First-principles data

Li2SiTeO6 [C2]; r2SCAN+rVV10; shear modulus 43 GPa; Young's modulus 113 GPa
MoNbCl6 [P1]; r2SCAN+U+rVV10; volume 23.5 Å³ per atom
AlY3O6 [Cmc21]; an optimally tuned hybrid (PBE-based, with a spin-orbit correction); theoretical excess of the least direct gap over the band gap, by the optimally tuned hybrid 0.14 eV
ordered Hg0.8Cd0.2O [Ama2]; r2SCAN+rVV10; formation energy -0.61 eV per atom
Ta2LuTlO8 [C2]; DD-r2SCANH with spin-orbit coupling; theoretical band gap 4.03 eV
PbSnTe2 [R3m]; HSE06; theoretical band gap 0.83 eV
La2O2(SO4) (lanthanum oxysulfate) [C2/c]; PET-MAD corrected by r2SCAN; mean linear thermal expansion from 300 K to 1200 K in dynamics under a potential corrected by DFT 14.9 10⁻⁶/K; size of the mean linear thermal expansion from 300 to 1200 K 14.9 10⁻⁶/K; largest less least expansion among the cell's axes, from 300 K to 1200 K, in dynamics under a potential corrected by DFT 6.7 10⁻⁶/K
Hf2La2N7 [C2/m]; r2SCAN; volume 15.7 Å³ per atom
CdCs2GeS4 [C2]; PBE; net magnetic moment 0.00 μB per atom
Sc2TlO3Cl3 [P-3m1]; HSE06; theoretical least direct gap 2.32 eV
Sn2ZnMgK4 [Pmma]; derived from HSE06 under pressure (with r2SCAN's cells and pressures); size of the slope of the HSE06 band gap with the logarithm of the volume 0.19 eV
AgGaSe2 (silver gallium selenide) [R-3m]; PBE; theoretical band gap 0.00 eV [measured: AgGaSe2 (chalcopyrite, I-42d): band gap 1.8 eV (298 K)]